Simulation summary

* Cl/Si(100)-(2×1) with Cl-Si-Si-Cl dimers, etch step (*Si)2(*SiCl)Si• + CH3F(g) → (*Si)2(*SiCl)SiF + CH3(g) (the dangling bond taking F from CH3F), 1.18 nm² cell: RPBE//r2SCAN+rVV10 (remark: not checked against measurements) adsorption energy E$_{ads}$ before reaction (negative = exothermic) 0.04 eV, E$_{rxn}$ (non-interacting products minus non-interacting reactants) -0.69 eV, relative energy of the adsorbed product state (separated reactants = 0) -0.63 eV, desorption energy of the gas-phase product -0.06 eV
* α-quartz SiO$_{2}$(0001) slab at a geminal hydroxyl coverage of 9.7 OH/nm², etch step (*O)2SiF2 + H2(g) → (*O)SiHF2 + *OH (H2 breaking the Si-O back bond), 1.44 nm² cell: HSE06-D3(BJ)//r2SCAN+rVV10 with a CCSD(T) cluster correction (remark: not checked against measurements) adsorption energy E$_{ads}$ before reaction (negative = exothermic) -0.09 eV, E(product) − E(separated reactants) 1.11 eV
* Cl-covered Si$_{0.5}$Ge$_{0.5}$(100) surface (2×1, 1 Cl on each dimer atom), etch step (*Ge)(*Si)(*SiCl)GeCl + Cl2(g) → (*Si)(*SiCl)GeCl2 + *GeCl (Cl2 breaking the Ge-Ge back bond), at the Ge that starts bonded to Cl at 2.16, Si at 2.40, Si at 2.47 and Ge at 2.44 Å, whose 2.44 Å bond breaks, 1.22 nm² cell: RPBE//r2SCAN+rVV10 (remark: not checked against measurements; one random arrangement of the alloy) adsorption energy E$_{ads}$ before reaction (negative = exothermic) 0.11 eV, E(product) − E(separated reactants) 0.06 eV